Computed values

[r²SCAN] Nb₂BC (Cmcm, #63): spectral bandwidth of optical hyperbolicity = 0.00 eV, chroma in the L*a*b* color space = 2, CIELAB L* = 76.4, a* value = -1, CIELAB b* = -1, lowest principal plasma energy = 4.55 eV